Simulation summary

## Pt<sub>2</sub>CoIrSi<sub>8</sub> (R3m)
PET-OMat-S (machine-learned potential) results
C44: 22.33 GPa

## HfWC (P3m1)
PET-OMAD-S (machine-learned potential) results
C44: 86.95 GPa
ν<sub>H</sub>: 0.300
longitudinal sound speed in the polycrystalline material: 4.879 km/s
transverse elastic wave velocity in the polycrystal: 2.606 km/s
elastic Debye temperature θ<sub>D</sub>: 361.7 K

## vysotskite (PdS)
MACE-MPA-0 (machine-learned potential) results
C44: 25.85 GPa
ν<sub>H</sub>: 0.374
longitudinal sound speed in the polycrystalline material: 4.929 km/s
transverse elastic wave velocity in the polycrystal: 2.209 km/s
elastic Debye temperature θ<sub>D</sub>: 283.1 K

## Al<sub>2</sub>NP (P3m1)
PET-MAD-S 1.6+D3(BJ) (machine-learned potential) results
C44: 57.57 GPa
ν<sub>H</sub>: 0.287
Vickers hardness (empirical model): 9.541 GPa
longitudinal sound speed in the polycrystalline material: 8.714 km/s
transverse elastic wave velocity in the polycrystal: 4.759 km/s
elastic Debye temperature θ<sub>D</sub>: 644.7 K